Computed values

The (010) surface plane of MgNi₅P₂ [Immm, No. 71] (12.7 Å film) was studied in BEEF-vdW (remark: doubtful: it includes the strain energy of another functional's geometry), where its surface energy σ equals 1.65 J m-2. Within r2SCAN+SOC, the (11-20) surface plane of SrAuAs [P-6m2, No. 187] (4.4 Å film) is found to have an ionization potential of 3.53 eV. The (111) surface plane of Cu₃Sn [Pm-3m, No. 221] (8.8 Å film) was studied in r²SCAN, where its electron work function equals 4.66 eV. A Ga dopant on a Pt site (Ga_Pt) (site 1 of 2) in SnPt₃Se₈ [C2/m, No. 12] (1 in 6) was studied in optB88-vdW, where its energy of substitution equals 0.06 eV. Within GGA-PBEsol, the (10-10) surface plane of Zr₃Mn₃Ge₂Si [P-62m, No. 189] (22.7 Å film) is found to have an electron work function of 3.64 eV. The (110) surface plane of HfZrMoIr [F-43m, No. 216] (6.9 Å film) was studied in DFT-LDA, where its electron work function equals 4.17 eV. Al substituting for Zn (site 4 of 7) in Zn7S4Se3 [Cm] (1 in 14) was studied in r2SCAN+SOC (remark: doubtful: the cell, or its vacuum, may be too small for this result), where its energy of substitution equals 1.39 eV. Within DFT-LDA, a neutral Ti-on-Al antisite (Ti_Al) in Ti₂Al [P6₃/mmc, No. 194] (36-atom cell) is found to have a DOS near EF (about ±0.4 eV) of 1.124 states/eV per atom.